Neutral Ar(i) in cubic Ba4LaSn3O12 [Im-3m] (40-atom cell) was studied in HSE06, where its density of states within about 0.4 eV of the Fermi level equals 0.457 states/eV per atom.
Au(Rh) in cubic ScMnRh2 [Fm-3m] (1 in 16) was studied in HSEsol (remark: doubtful), where its net spin moment of the cell equals 38.73 μB.
cubic Mn23C6 [Fm-3m] was studied in optPBE-vdW (remark: doubtful), where its density of states within about 0.4 eV of the Fermi level equals 1.108 states/eV per atom, its spin polarisation near the Fermi level equals 7.31 % and its largest spin moment on one atom equals 2.539 μB.
MgCdTaPd9 [I4/mmm] was studied in MACE-MPA-0 (machine-learned potential), where its shear modulus (Hill average) equals 58.64 GPa, its Young's modulus (Hill average) equals 154.7 GPa, its highest zone-centre vibration of the computed cell equals 224.4 cm⁻¹, its energy of mixing from Mg2TaPd9 and Cd2TaPd9 in the P4/mmm structure equals 1.142 meV/atom, its Poisson's ratio (Hill average) equals 0.319 and its longitudinal speed of sound in a polycrystal equals 4.474 km/s.
The (11-20) surface of Zr2BTe [P63/mmc] (5.4 Å film) was studied in PBEsol, where its surface energy equals 2.00 J/m².
monoclinic Cu2CoGeO5 [C2/m] was studied in r²SCAN (remark: doubtful: the gap is so narrow that the bands may be crossed or inverted), where its calculated band gap equals 0.12 eV.
Cl(Se) in kesterite Ag2ZnGeSe4 (1 in 16) was studied in r²SCAN+rVV10, where its calculated gap between filled and empty levels equals 0.205 eV.
Within HSE06, neutral V(Ag) in rhombohedral Ca2RuAgO6 [R3] (40-atom cell) (remark: doubtful: the cell isn't fully relaxed) is found to have a calculated widest gap near the Fermi level of 1.187 eV, a calculated gap between filled and empty levels of 1.187 eV, a net spin moment of the cell of 3 μB and a largest spin moment on one atom of 1.541 μB.
Neutral Vac(C) in rhombohedral V3C2 [R-3c] (40-atom cell, V-rich) was studied in HSE06 (remark: doubtful: it includes the strain energy of another functional's geometry), where its formation energy equals -0.10 eV.
Neutral Vac(Si) (10-fold site) in monoclinic HfTiV8Si6 [C2] (32-atom cell, from the pure elements) was studied in PET-MAD-S 1.6 (machine-learned potential), where its formation energy equals 3.24 eV.
The (1 0 0) surface plane of tetragonal BaAg2Al2 [P4/nmm] (4.6 Å film) was studied in r²SCAN, where its work function equals 2.96 eV.
Within PBEsol, neutral Ta(Nb) in monoclinic TaNbGe4 [C2/m] (48-atom cell, from the pure elements) is found to have a formation energy of 0.29 eV.
tetragonal Co3NiAg2Al6 [I4mm] was studied in r²SCAN, where its formation energy equals -0.40 eV per atom.
monoclinic NbW3S4Te4 [Pm] was studied in HSE06, where its density of states within about 0.4 eV of the Fermi level equals 0.296 states/eV per atom.
The (11-20) surface plane of trigonal Ga3AlPSb3 [P3m1] (8.4 Å film) was studied in LDA, where its ionization potential equals 4.99 eV.
The (0 1 0) surface plane of monoclinic B4P2AsSb [Cm] (8.4 Å film) was studied in optB88-vdW, where its calculated band gap equals 0.55 eV.